Computed values

Compound	Symmetry	Case	Functional	Remark	Result
reaction Al(Me-amd)(CH3)* → Al(CH3)* + Me-amd* on Al/Cu-terminated θ-CuAl2(101)	-	Me-amd: N,N'-dimethylacetamidinate	harmonic transition-state theory on RPBE//rev-vdW-DF2	-	log10 of the forward rate constant in s⁻¹ (200 °C) 4.6; log10 of the forward rate constant in s⁻¹ (300 °C) 5.7; log10 of the forward rate constant in s⁻¹ (400 °C) 6.6; log10 of the backward rate constant in s⁻¹ (300 °C, per site at unit coverages) 7.2
reaction AlI* → Al* + I* on Al-terminated D023-ZrAl3(110)	-	-	rev-vdW-DF2	-	Al-I distance in the transition state (breaking bond) 3.12 Å; magnitude of the transition state's imaginary frequency (rigid slab) 27 cm-1; net Bader charge on the adsorbate in the transition state -0.53 e; zero-point correction to the forward barrier -0.01 eV
wurtzite AlN	P63mc	Pt on Al's site, net spin 1 μB at charge +2 and 2 μB at charge +1	DD-r²SCAN	-	transition level above valence band (+2/+1) 1.03 eV; transition level below conduction band (+2/+1) 5.62 eV
a single Bi adatom at an A step (with a square microfacet) of Al(111)	-	-	r²SCAN+rVV10	-	distance to the nearest Al atom (at the step's foot) 2.83 Å; magnitude of its Hirshfeld spin moment (at the step's foot) 0.00 μB
an In dangling bond (backed by two P and one O) with Si in place of the In near the interface of Al2O3 on In-terminated InP(001)	-	0.4 Å into the InP from interface 1, the upper cation-terminated (001) face of InP against Al2O3	TASK	one site in one model; the defect moves or rebonds away from this site; the same calculation in HSE06 missed its lab check	transition level above valence band of InP (+2/+1) 0.69 eV
CH3CH2I adsorbed on Rh(111) precovered with 3.0 PF3 per nm²	-	1.01 nm² cell	r²SCAN+rVV10//rev-vdW-DF2	the same calculation in rev-vdW-DF2 missed its lab check on clean surfaces; the slab's lower magnetic state isn't used	adsorption energy (negative if bound) -1.65 eV; change in adsorption energy from the clean surface (positive if weaker) -0.09 eV
clean Mo(110)	-	C atom (bonded to H and 2 C, and to Mo of the surface; one of 2 alike) of intact adsorbed CpH, adsorbed at an areal density of 0.89/nm²	PBEsol ΔSCF on r²SCAN+rVV10 geometries	not checked against measurements	core-level C 1s binding-energy shift (relative to C bonded to H and 2 C in gaseous CpH, C-C 1.35 to 1.46 Å, after adding the adsorbate-free surface's work function) -1.14 eV
OH-terminated amorphous SiO₂ (4.1 OH nm⁻²)	-	reaction O-H* + O-SnMe(NMe2)2* → (O)2SnMe(NMe2)* + HNMe2 (later ligand exchange; following O-H* + SnMe(NMe2)3 → O-SnMe(NMe2)2* + HNMe2; the grafted Sn is bonded to one O of the surface), 1.45 nm² supercell	r²SCAN+rVV10	one patch of a glass that a learned potential made; charges from the smooth valence density	Bader charge of the reacting O atom at the transition state -1.49 e; Bader charge of the reacting H atom at the transition state 0.58 e; Bader charge of the reacting Sn atom at the transition state 2.02 e; Bader charge of the reacting N atom at the transition state -1.24 e
TiAlN₂	I4₁/amd	bound Cl–vacancy pair, with the vacancy on the Al site,, Cl next to 6 N, 3 Ti and 1 Al, one Ti atom on a site of Al after leaving its own, vacancy formation included, Cl drawn from HCl with release of H₂, removed Al relative to elemental Al	RPBE on rescaled r²SCAN geometries	not checked against measurements	solution energy (without zero-point energy) 7.59 eV; solution energy (with zero-point energy from r2SCAN) 7.61 eV
underdense amorphous InGaZnO₄ of density 5.53 g/cm³	-	H atom (neighbours Ga at 1.66 Å (which has 3 O), Zn at 1.83 Å (3 O); nearest O at 2.65 and 2.75 Å) at an O vacancy holding one H (charge 0; as H on metal; the missing O was bonded to 1 In, 1 Ga and 1 Zn; nearest metals Ga at 1.7 Å, Zn at 2.2 Å, In at 2.6 Å, Zn at 3.1 Å and Zn at 3.5 Å)	LAK on r²SCAN geometries	a learned potential made the glass; this form is never the stable one in HSE06	net s spin on the atom (in its PAW sphere) 0.006 electrons
an extra Ir atom in amorphous Ga2O3	-	charge +2, mean over cells	r2SCAN meta-GGA	a learned potential made the glass; charge or spin leaves the guest in some cells	Bader charge of Ir (at the start of migration) 1.16 e; net spin moment (at the start of migration) 1 μB; distance from Ir to its nearest atom (at the start of migration) 1.96 Å; strain energy of the glass (at the start of migration) 4.41 eV
amorphous In-Zn oxide (In:Zn = 1:2)	-	O atom (bonded to 2 In and 2 Zn; 3.32 Å from the defect) at an O vacancy (charge +2; the missing O was bonded to 1 In and 3 Zn; nearest metals Zn at 2.3 Å, In at 2.4 Å, Zn at 2.8 Å, Zn at 2.9 Å and Zn at 3.0 Å)	r2SCAN meta-GGA	such values missed their lab check; a learned potential made the glass	quadrupole coupling C_Q of ¹⁷O 1.55 MHz; field-gradient asymmetry η 0.29